Computed values

Compound & Symmetry & Case & Functional & κ$_l$,avg at T = 300 K (r²SCAN) [W/(m K)] & 300 K lattice thermal conductivity (LTC) in the lowest-κ direction from r2SCAN Boltzmann transport calculations [W/(m K)] & Ratio of κ$_L$ in the most conductive direction to that in the least conductive at 300 K (Boltzmann transport, r²SCAN) & Average phonon broadening relative to mode frequency at 300 K from the BTE with the r2SCAN functional [%] & Wigner coherence term as a fraction of the total lattice thermal conductivity at 300 K (r2SCAN, Boltzmann transport) [%] \\
\hline
orthorhombic Cu$_2$CdSiTe$_2$S$_2$ & Fmm2 & temperature: 300 & Boltzmann equation in r2SCAN & 2.29 & 1.87 & 1.39 & 3.44 & 3.82 \\